PET-OMat-S (machine-learned potential) predicts that a neutral niobium-on-zirconium antisite in Pt9NbZr2 (P4/mmm, no. 123) (24-atom supercell, elemental reference states) has a formation energy of 2.06 eV.
DFT (r2SCAN) gives Al3Ga2O8 (100) (C2/m, no. 12) (9.0 Å thick layer) a specific surface energy of 1.19 J/m^2.
DFT (r2SCAN) predicts that a cobalt atom occupying a titanium lattice site in cubic TiSrO3 (Pm-3m, no. 221) (1/8 substitution) has a lattice constant a of 3.902 Å.
DFT-PBEsol predicts that the (001) surface of NaReF6 (Fm-3m) (4.2 Å film) has a WF of 5.55 eV.
hybrid DFT (HSE06) predicts that a nickel atom occupying a molybdenum lattice site (site 2 of 2) in β-MoMgO4 (C2/m, no. 12) (1/4 substitution) has a lattice constant a of 9.929 Å, a b lattice parameter of 9.589 Å, a c-axis lattice parameter of 7.035 Å, a mean distance between the dopant and its 4 nearest neighbours of 1.744 Å and a ΔV_atom/V_atom of -0.818 %.
PBEsol+D3 predicts that In3AlCd2O8 (R-3m, no. 166) (remark: doubtful: it includes the strain energy of another functional's geometry) has an excess enthalpy over a mechanical mixture of Fd-3m CdIn2O4 and Fd-3m CdAl2O4 of 25.36 meV/atom.
HSE12s gives AlCoRu (F-43m, no. 216) an electronic DOS in a window of about ±0.4 eV centered on the Fermi energy of 0.517 states/eV per atom, a near-E_F spin polarization of -49.10 % and a maximum local spin moment of 2.255 μB.
r²SCAN+SOC predicts that a neutral Al-on-Ti antisite (6-fold site) in Hf2Ti3Al2C3 (R-3m) (40-atom cell, from the pure elements) (remark: doubtful: it includes the strain energy of another functional's geometry) has a formation energy of 2.98 eV.